Q: What does r²SCAN shifted to the HSE06 gap give for In2SiClF5 (I4mm)?
A: The index of refraction at 589 nm for light polarized perpendicular to the c-axis is 1.87 and the refractive index at 589 nm for light polarized along c is 1.84.

Task: estimate the r²SCAN+U shifted to the HSE06 gap result for K₂UBrCl₆ (P1, triclinic).
Answer: n(589 nm) at 52° from c 1.54, refractive index at 589 nm for light polarized at 33° to a 1.68 and n(589 nm) at 39° from c 2.11

Q: What does r²SCAN+rVV10 shifted to the HSE06 gap give for C₂₀H₁₁ClN₂O₂ (P-1, triclinic)?
A: The n(589 nm) at 49° from c is 1.67, the refractive index at 589 nm for light polarized at 37° to a is 2.04 and the real part of the refractive index at 589 nm with the electric field 25° off the b axis is 2.22.

Task: estimate the r²SCAN shifted to the HSE06 gap result for Li₃Rh₂NpS₆ (C2/m, monoclinic).
Answer: refractive index at 589 nm for light polarized at 5° to a 2.93, refractive index along the b axis at 589 nm 3.02 and RI at 589 nm (close to the ab-plane normal) 2.85

Task: estimate the r²SCAN+U+rVV10 shifted to the HSE06 gap result for RbHgFe₂Br₈ (P-1, triclinic).
Answer: n(589 nm) at 5° from c 2.01, refractive index at 589 nm for light polarized at 23° to a 2.06 and real part of the refractive index at 589 nm with the electric field 40° off the b axis 2.13

Task: estimate the r²SCAN shifted to the HSE06 gap result for Rb₃Cd₂SnF₉ (P-3m1, trigonal).
Answer: index of refraction at 589 nm for light polarized perpendicular to the c-axis 1.65 and refractive index at 589 nm for light polarized along c 1.66

Task: estimate the r²SCAN+rVV10 shifted to the HSE06 gap result for C₁₆H₂₀Gd₂O₂₀S₂ (P-1, triclinic).
Answer: refractive index at 589 nm nearly parallel to a* 1.62, n(589 nm) at 47° from c 1.79 and real part of the refractive index at 589 nm with the electric field 28° off the b axis 1.81

Q: What does r²SCAN shifted to the HSE06 gap give for TlBa₂ReN₄ (P2₁/m, monoclinic)?
A: The n(589 nm) at 21° from c is 2.67, the refractive index along the b axis at 589 nm is 2.74 and the refractive index at 589 nm for light polarized at 15° to a is 2.75.